| Compound | Symmetry | System | Method | Remark | Result |
|---|---|---|---|---|---|
| InGaZnO4 | P2/m | interstitial O, Ga and Zn ordered in rows, charge -1, spin 1/2, about Cs symmetry, nucleus: Ga with 5 O at 1.90 to 1.94 Å, 1.92 Å from the atom with the most spin | hybrid DFT (HSE06) | this charge is never the stable one; the state is in doubt | quadrupole coupling eQVzz/h of ⁶⁹Ga 15.8 MHz; field-gradient asymmetry η 0.87; net spin on the atom (in its Voronoi cell) -0.003 electrons; net s spin on the atom (in its PAW sphere) -0.003 electrons; net p spin on the atom (in its PAW sphere) -0.003 electrons; net d spin on the atom (in its PAW sphere) 0.001 electrons |
| α-GaN | - | vacancy on the nitrogen sublattice (V(N)), charge 0, spin 1/2, about Cs symmetry, nucleus: Ga with 4 N at 1.94 to 1.95 Å, 5.57 Å from the atom with the most spin, mean of 4 alike | PBEsol on HSE06 geometries | the sign means little, as η is near 1 | quadrupole coupling eQVzz/h of ⁶⁹Ga -2.06 MHz |
| α-Al2O3 | R-3c | Ga on Al's site, charge -1, spin 1/2, about C3 symmetry, nucleus: Ga with 6 O at 2.00 to 2.26 Å, part of the defect and with the most spin | DD-PBE0 on HSE06 geometries | this charge is never the stable one | quadrupole coupling eQVzz/h of ⁶⁹Ga 20.0 MHz; net spin on the atom (in its Voronoi cell) 0.450 electrons |
| beta-Ga2O3 | No. 12 | hydrogen–nitrogen complex (H(i)–N(O)), charge +1, spin 1/2, on the O site with 3 Ga at a mean 1.87 Å, about C1 symmetry, nucleus: Ga with 3 O at 1.83 to 1.87 Å and 1 N at 1.89 Å, 1.89 Å from the atom with the most spin | hybrid DFT (HSE06) | this charge is never the stable one | quadrupole coupling eQVzz/h of ⁶⁹Ga 15.3 MHz; field-gradient asymmetry η 0.38; net spin on the atom (in its Voronoi cell) -0.001 electrons; net s spin on the atom (in its PAW sphere) -0.007 electrons; net p spin on the atom (in its PAW sphere) -0.010 electrons; net d spin on the atom (in its PAW sphere) 0.009 electrons |